First-principles data

Hg<sub>4</sub>S<sub>3</sub>Te [Pmn2<sub>1</sub>, orthorhombic]
functional: PET-MAD-S 1.6 (machine-learned potential)
Debye temperature from elastic constants: 146.5 K

Ga3AlNP3 [Pmm2]
functional: GFN1-xTB (tight binding)
Debye temperature from elastic constants: 402.5 K